Simulation summary

* Cr$_{2}$VWN$_{4}$ (space group No. 156): PET-OMat-S (machine-learned potential) volume 10 Å3/atom